r2SCAN+U+rVV10 gives iron thorium bromide (FeThBr6) (C2/c) an electron mass (along a) of 9.2 m_e and an electron mass (along b) of 41 m_e.